With r²SCAN, we obtain for an In atom (bonded to 6 O; 3.92 Å from the defect) at interstitial H (charge -1; as H on metal; nearest metals In at 1.8 Å, Zn at 2.7 Å, In at 2.9 Å, In at 3.3 Å and Ga at 3.3 Å) in amorphous InGaZnO_x (In/Ga/Zn molar ratio 10/1/1) (remark: not checked against measurements; a learned potential made the glass; the structure isn't a minimum in HSE06; usually not the lowest form at this charge; without the cell's charged background, about 0.2 eV higher per unit of positive charge; with the core hole its sign may differ) an initial-state In 1s binding-energy shift (relative to its element's mean in the defect-free film) of -0.38 eV and an initial-state In 1s binding-energy shift (relative to the same atom without the defect) of -0.16 eV.